Calculated properties

| Compound | Space group | Case | Method | Remark | Effective mass of electrons [m0] | experimental value |
|---|---|---|---|---|---|---|
| YLuAl6O12 | P1 | - | GGA-PBE | - | 0.38 | - |
| calcium zinc phosphide CaZn2P2 | No. 164 | - | GGA-PBEsol | - | 0.32 | - |
| ordered AlSb0.25As0.75 | No. 156 | - | r²SCAN | - | 0.17 | - |
| hafnium tin oxide HfSn3O8 | No. 21 | - | GGA-PBEsol | - | 0.32 | - |
| Ba2ZrSi2O8 | P4bm | -1.5% biaxial strain in the (001) plane | GGA-PBE | - | 0.50 | - |
| AlBN2 | P3m1 | - | LDA | - | 0.50 | - |
| AlB7N8 | No. 35 | -1% strain applied along the [001] axis | PBE+D3(BJ) | doubtful | 0.77 | - |
| bromine trifluoride | No. 36 | - | rev-vdW-DF2 | - | 1.45 | - |
| lanthanum yttrium aluminum oxide LaYAl2O6 | No. 121 | - | GGA-PBEsol | - | 0.63 | - |
| ZrGeSi2O8 | No. 12 | pressure: 2 GPa | GGA-PBEsol | - | 0.85 | - |
| MgSnZn2O4 | P-42m | +1.6% uniaxial strain along [001], other dimensions held | GGA-PBE | doubtful | 0.53 | - |
| ordered In0.5Ga0.5S | No. 156 | - | PBE+D3(BJ) | - | 0.16 | - |
| ScInN2 | P3m1 | - | r²SCAN | - | 0.22 | - |
| monoclinic nickel tungstate | - | -2.4% strain applied along the [001] axis | GGA-PBEsol | - | 0.96 | - |
| zincblende gallium nitride | - | - | TPSS | - | 0.14 | electron mass 0.15 m_e (zincblende, band edge) |
| CdH2O2 | P-3m1 | +1.5% uniaxial strain along [11-20] | LDA | - | 0.30 | - |